Calculations on a cadmium substitutional on indium (Cd_In) in ordered In0.5Ga0.5P0.5As0.5 (space group I212121, no. 24) (dopant: Cd, 12.5%) with r2SCAN yield a unit cell dimension a of 5.773 Å, a unit cell dimension b of 5.776 Å, a c of 11.54 Å, a doped-site bond distance d_avg, averaged over the 4 nearest neighbours of 2.591 Å and a lattice volume change on a per-atom basis of -0.177 %.